DFT results

r2SCAN run on BaY₂Si₂O₇F₂ in P1̄, triclinic finished: C24 = -10.4 GPa, C25 = -3.4 GPa, C26 = -21.2 GPa, C34 = -4.0 GPa, C35 = 6.0 GPa, C36 = -1.8 GPa
r²SCAN+rVV10 run on C₁₀H₁₅ClN₄O₂S in P1̄, triclinic finished: C45 = -2.1 GPa, C46 = -0.5 GPa, C56 = -0.3 GPa